Simulation summary

According to rev-vdW-DF2//r²SCAN+rVV10, the reaction NH2* + HCOOH → O2CH* + NH3 on a-Si3N4 surface bearing 4.3 NH2 groups and 4.3 NH groups per nm² (1.16 nm² cell) (remark: not checked against measurements; its edge-sharing tetrahedra may be unusually reactive; one patch of a glass that a learned potential made; the slab has a lower form) has a reaction energy (from the separated reactants to the adsorbed products) of -0.68 eV, a reaction energy (from the separated reactants to the separated products) of -0.41 eV, a reaction energy (from the separated reactants to the separated products, with the surface annealed) of -0.55 eV and a desorption energy of the gaseous product of 0.27 eV.

At the r²SCAN+rVV10 level, the reaction Ru(EtCp)2 → C14H17Ru* + H* (by C-H scission; Ru(EtCp)2 = bis(ethylcyclopentadienyl)ruthenium) at a full inhibitor layer of HCOOH (bound by HCOOH → CHO2* + ½ H2; 6.7 per nm²) on clean (111) facet of Cu (1.48 nm² cell) (remark: not checked against measurements; the inhibitors move aside, over an unknown barrier) shows a reaction energy (from the separated reactants to the adsorbed products) of 0.66 eV.

According to optB88-vdW//rev-vdW-DF2, the reaction CNH2* → NH2* + C* on Si-terminated hexagonal MoSi2(10-11) (remark: not checked against measurements) has a reaction energy (each species adsorbed separately) of -1.00 eV.

At the RPBE//rev-vdW-DF2 level, the reaction CHNH* → CH* + NH* on Si-terminated IrSi(011) (axes b < a < c) (remark: not checked against measurements) shows a reaction energy (each species adsorbed separately) of 1.61 eV.